Simulation summary

perovskite ScGdO3, uniaxially strained by -3% along [001] by DFT-PBEsol => maximum first-shell bond length around gadolinium 2.856 Å, average lateral strain 0.971 %